DFT results

Within TPSS, monoclinic LaBi3O8 in Cm is found to have a mean electron mass of 1.99 m_e. rhombohedral ordered TiS1.75Se0.25 in R3m was studied in PET-OMAD-S (machine-learned potential), where its shear modulus (Hill average) equals 28.10 GPa, its Young's modulus (Hill average) equals 70.71 GPa, its elastic constant C11 equals 85.71 GPa, its elastic constant C12 equals 30.68 GPa, its elastic constant C13 equals 26.31 GPa and its elastic constant C33 equals 100.7 GPa. Al2AsSb in P-4m2 was studied in LDA, where its transverse speed of sound in a polycrystal equals 2.904 km/s and its elastic Debye temperature equals 326.9 K. Within HSEsol, tetragonal PbRu2SnO6 in P4/mmm is found to have a computed band gap of 0.00 eV. Within optB88-vdW, orthorhombic BAl3Sb4 in Pmm2 (pressure: 4.5 GPa) is found to have a computed band gap of 0.00 eV. Within PBE, orthorhombic Ba2SiO4 in Pnma (at 6 GPa) is found to have a mean electron mass of 0.63 m_e. Within PBE, rock-salt scandium antimonide is found to have a density of states within about 0.2 eV of the Fermi level of 0.183 states/eV per atom, a mean Fermi velocity of 6.590 10⁵ m/s, a shear modulus (Hill average) of 35.79 GPa, a Young's modulus (Hill average) of 90.95 GPa, an elastic constant C11 of 151.3 GPa and an elastic constant C12 of 23.49 GPa. Within PBE, AgCu5I6 in Pm (+1.5% uniaxial strain along [010], other dimensions held) is found to have a mean electron mass of 0.15 m_e.